Calculated properties

With r2SCAN ΔSCF on r2SCAN+rVV10 geometries, we obtain for a C atom (bonded to H and 2 O) of intact adsorbed HCOOH on dried amorphous SiO2, with strained, exposed Si and 1.4 free OH per nm² (coverage 0.69 per nm²) (remark: not checked against measurements; one small patch, and a learned potential made the glass; the surface is metastable, as it has a lower form; at best metastable, as a reacted form is lower; less sure, as electrons probably drifted into a level that the hole pulls down) a ΔBE(C 1s) vs. C bonded to H and 2 O in HCOOH(g) of 0.84 eV and a final-state (screening) part of the C 1s shift (relative to C bonded to H and 2 O in gaseous HCOOH) of -2.08 eV.